DFT results

According to r²SCAN with HSE06 band edges, interstitial Y in Y6MoO12 (R-3) (remark: further charges may be stable) has a N_unpaired (q = +3) of 0.00, a N_unpaired (q = +2) of 1 and a N_unpaired (q = +1) of 0.00. According to r²SCAN with HSE06 band edges, a vacancy on the Ba sublattice in Ba3Zr2O7 (I4/mmm, No. 139) (reduced coordinates (0, 0, 0.19), position 4e) has a N_unpaired (q = +3) of 1, a N_unpaired (q = +2) of 0.00, a N_unpaired (q = -1) of 1 and a N_unpaired (q = -2) of 0.00. At the r²SCAN with HSE06 band edges level, a native Ta interstitial in sulvanite-type copper tantalum sulfide shows a N_unpaired (q = +3) of 0.00, a N_unpaired (q = +2) of 1, a N_unpaired (q = +1) of 0.00 and a N_unpaired (q = 0) of 1. At the r²SCAN+rVV10 with HSE06 band edges level, a vacancy on the S sublattice in Mo2SeS3 (P3m1, No. 156) (Wyck. 1b, frac. coords. 1/3 2/3 0.88) shows a N_unpaired (q = 0) of 0.00 and a N_unpaired (q = -1) of 1. According to r²SCAN with HSE06 band edges, a native Ga interstitial in defect chalcopyrite zinc gallium selenide has a N_unpaired (q = +3) of 0.00, a N_unpaired (q = +1) of 0.00 and a N_unpaired (q = 0) of 1. At the r²SCAN with HSE06 band edges level, a vacancy on the Mg sublattice in Mg2CdO3 (P-3m1, No. 164) shows a N_unpaired (q = -1) of 1 and a N_unpaired (q = -2) of 0.00. According to r²SCAN with HSE06 band edges, a native Nb interstitial in columbite-type magnesium niobate has a N_unpaired (q = +5) of 0.00, a N_unpaired (q = +4) of 1, a N_unpaired (q = +3) of 0.00, a N_unpaired (q = +2) of 1, a N_unpaired (q = +1) of 0.00 and a N_unpaired (q = 0) of 1. At the r²SCAN+rVV10 with HSE06 band edges level, a N-for-Te substitution in Mg2Cd3TeS4 (I-4m2, No. 119) (remark: further charges may be stable) shows a N_unpaired (q = 0) of 1 and a N_unpaired (q = -1) of 0.00. According to r²SCAN with HSE06 band edges, Co on Zn's site in Li3Zn2SbO6 (C2/m) has a N_unpaired (q = +2) of 1, a N_unpaired (q = +1) of 0.00, a N_unpaired (q = 0) of 3 and a N_unpaired (q = -1) of 2. According to r²SCAN with HSE06 band edges, a vacancy on the O sublattice in K4Er3ScO8 (R-3m, No. 166) (18h site at (0.16, 0.84, 0.56)) (remark: further charges may be stable) has a N_unpaired (q = +2) of 0.00, a N_unpaired (q = +1) of 1 and a N_unpaired (q = 0) of 0.00. At the r²SCAN with HSE06 band edges level, Cl on O's site in Mg2SiO4 (P-3m1) (site 6i at 0.19 0.81 0.22) shows a N_unpaired (q = +1) of 0.00, a N_unpaired (q = 0) of 1 and a N_unpaired (q = -1) of 0.00. According to r²SCAN with HSE06 band edges, a La-for-Ca substitution in CaCuP (P6_3/mmc, No. 194) has a N_unpaired (q = +1) of 0.00 and a N_unpaired (q = 0) of 1. At the r²SCAN+rVV10 with HSE06 band edges level, an Al-for-Mg substitution in Mg(NH3)2Cl2 (magnesium chloride diammoniate) (C2/m, No. 12) (remark: The perfect crystal gains by a distortion that a defect or a carrier set off in another calculation, so it is probably unstable at 0 K, and these numbers are for the undistorted form) shows a N_unpaired (q = +1) of 0.00, a N_unpaired (q = 0) of 1 and a N_unpaired (q = -1) of 0.00. At the r²SCAN+rVV10 with HSE06 band edges level, a N-for-O substitution in WOF4 (tungsten oxytetrafluoride) (I4, No. 79) (remark: further charges may be stable) shows a N_unpaired (q = +3) of 0.00, a N_unpaired (q = +1) of 2, a N_unpaired (q = 0) of 1 and a N_unpaired (q = -1) of 0.00. According to r²SCAN with HSE06 band edges, Cu on the Ge site in BaCu2GeS4 (P3_121, No. 152) (remark: further charges may be stable) has a N_unpaired (q = -2) of 1 and a N_unpaired (q = -3) of 0.00. At the r²SCAN with HSE06 band edges level, N on O's site in Sb2(SO4)3 (P21/c) (site 4e at 0.16 0.56 0.4) shows a N_unpaired (q = +1) of 0.00, a N_unpaired (q = 0) of 1 and a N_unpaired (q = -1) of 0.00. According to r²SCAN+rVV10 with HSE06 band edges, N on S's site in Cs3Pr2PmS6 (C2/m) (site 8j at 0.23 0.34 0.69) (remark: further charges may be stable) has a N_unpaired (q = +2) of 1, a N_unpaired (q = +1) of 0.00 and a N_unpaired (q = -1) of 0.00. According to r²SCAN with HSE06 band edges, Sb on Na's site in Na3SbO3 (I-43m) has a N_unpaired (q = +2) of 0.00, a N_unpaired (q = +1) of 1, a N_unpaired (q = 0) of 0.00, a N_unpaired (q = -1) of 1 and a N_unpaired (q = -2) of 0.00. At the r²SCAN with HSE06 band edges level, a vacancy on the O sublattice in Ca2ZnO3 (Cmc2_1, No. 36) (at (0, 0.37, 0.05), Wyckoff 4a) (remark: further charges may be stable) shows a N_unpaired (q = +2) of 0.00, a N_unpaired (q = +1) of 1 and a N_unpaired (q = 0) of 0.00. According to r²SCAN with HSE06 band edges, N on Si's site in BaSi7N10 (Pc) (site 2a at 0.42 0.03 0.34) (remark: further charges may be stable) has a N_unpaired (q = +1) of 0.00, a N_unpaired (q = -1) of 0.00, a N_unpaired (q = -2) of 1 and a N_unpaired (q = -3) of 2. At the r²SCAN+rVV10 with HSE06 band edges level, interstitial Se in HgZn3Se4 (Pmn21) shows a N_unpaired (q = +1) of 1 and a N_unpaired (q = 0) of 0.00. According to r²SCAN with HSE06 band edges, N on the O site in Hf3O3N2 (Cm, No. 8) (at (0.17, 0, 0.87), Wyckoff 2a) (remark: further charges may be stable) has a N_unpaired (q = 0) of 1 and a N_unpaired (q = -1) of 0.00. At the r²SCAN with HSE06 band edges level, a P-for-Si substitution in Cu2ZnSiTe3S (Cm, No. 8) shows a N_unpaired (q = +1) of 0.00, a N_unpaired (q = 0) of 1 and a N_unpaired (q = -1) of 0.00. At the r²SCAN with HSE06 band edges level, a native Ca interstitial in Ca4Nb2O9 (P2_1/c, No. 14) (remark: further charges may be stable) shows a N_unpaired (q = +2) of 0.00 and a N_unpaired (q = +1) of 1.